| compound | symmetry | theory | mixing enthalpy with respect to P-4m2 Al2AsSb and P-4m2 Al2PSb [meV per atom] |
|---|---|---|---|
| Al4AsPSb2 | P-42m | DFT-PBE | 1.135 |